Calculated properties

We ran PET-OMat-S (machine-learned potential) on Ru replacing Ir in Ti4MnIr [P4/mmm, no. 123] (1 in 4) and found that its substitution energy is 0.5 eV. We ran HSE06 on C replacing N (next to 4 Hf and 2 Zr) in ordered Hf0.5Zr0.25Ti0.25N [P4/mmm, no. 123] (1 in 16) and found that its substitution energy is 1.3 eV. When Sr replacing Rb in Cs2RbAlCl6 [Fm-3m, no. 225] (1 in 4) is calculated with r²SCAN, the substitution energy is 1.1 eV. We ran rev-vdW-DF2 on Zn replacing Al (site 2 of 3) in ordered In0.25Al0.75P [Pm, no. 6] (1 in 12) (remark: doubtful: it includes the strain energy of another functional's geometry) and found that its substitution energy is 1.6 eV. When O replacing N (next to 2 Ga and 2 In) in In3Ga2AlN6 [P2, no. 3] (1 in 12) is calculated with PBEsol (remark: doubtful: it relaxed to a cell whose proportions differ from the given one's by over 8%), the substitution energy is -1.8 eV. We ran PBEsol on Cu replacing Zn in Sc2RuZn2 [I4/mmm, no. 139] (1 in 10) and found that its substitution energy is -0.2 eV. When Cl replacing S in Cs2PdS2 [Immm, no. 71] (1 in 14) is calculated with PBEsol, the substitution energy is 0.0 eV. We ran r²SCAN on Te replacing Ti in Mg2TiO4 (magnesium orthotitanate) [P4122, no. 91] (1 in 4) (remark: doubtful: two programs disagree under PBEsol) and found that its substitution energy is 8.2 eV. We ran WC on Fe replacing Cu (9-fold site) in Sc3Cu4Sn2 [P31m, no. 157] (1 in 12) (remark: doubtful: it includes the strain energy of another functional's geometry) and found that its substitution energy is 1.1 eV. When Si replacing Sn in In7Sn2 [P-31m, no. 162] (1 in 6) is calculated with PET-MAD-S 1.6 (machine-learned potential) (remark: doubtful: it relaxed to a cell whose proportions differ from the given one's by over 8%), the substitution energy is 0.9 eV. We ran r²SCAN on Mn replacing Ni in η-carbide-type Ti4Ni2O (1 in 8) and found that its substitution energy is 0.7 eV. We ran PBEsol on O replacing F (2-fold site) in PdAgF4 [C2/c, no. 15] (1 in 16) and found that its substitution energy is 1.1 eV. When Au substituting for Mg in Mg2Ti3AlS8 [R-3m] (1 in 4) is calculated with MS1 (remark: doubtful: it includes the strain energy of another functional's geometry), the substitution energy is 2.4 eV. We ran r²SCAN on Ru substituting for Bi in La2BiO2 [I4/mmm] (1 in 5) and found that its substitution energy is 4.4 eV. When Cd replacing Pd in SrPdIn [Pnma, no. 62] (1 in 8) is calculated with HSE06 (remark: doubtful: it includes the strain energy of another functional's geometry), the substitution energy is 1.1 eV. When Ca substituting for Ag in delafossite AgInO2 [R-3m] (1 in 7) is calculated with PET-OMat-S+D3(BJ) (machine-learned potential), the substitution energy is -3.6 eV.